Formula, Space group, Functional, Volume-normalized absorption cross section of a small nanosphere in water (400–700 nm) [μm²/μm³], Volume-normalized absorption cross section of a small nanosphere in water (700–1350 nm) [μm²/μm³]
tetragonal Au4Sr5Ge, #123, r2SCAN meta-GGA, 37, 6.7